## NiFe [R-3m], (11-20)-oriented surface, 6.2 Å thick layer
EAM (force field) results
surface energy: 1.89 J/m2